Task: estimate the r²SCAN result for Th2N2BrCl (#11) (biaxially strained by -1.5% in the (001) plane).
Answer: cell volume per atom 20.1 Å³/atom

Q: What does PET-OMAD-S (machine-learned potential) give for H2ZrWO6 (R-3) (remark: without LO-TO splitting)?
A: The maximum zone-center phonon frequency (no LO-TO splitting) is 1290 1/cm.